Calculated properties

crystal & symmetry & functional & average volume per atom [Å^3/atom] \\
\hline
beta-lithium stannate & - & HSE06 & 9.9 \\
Ir₂O₉Ra₃ & R3̄c & r2SCAN & 15.5 \\